Task: estimate the r²SCAN+rVV10 result for an adsorbed W monomer on TiN(111) precovered with one monolayer of O in the positions of the next N atoms (remark: an idealized termination).
Answer: distance to the closest O atom at the energetically most favorable site 1.94 Å, height h at the preferred adsorption site, above the top atom of the clean surface 0.89 Å, Bader charge at the most stable site 1.32 e and magnitude of the Hirshfeld atomic spin population N↑ − N↓ of the adatom at the minimum-energy site 0.00 μ_B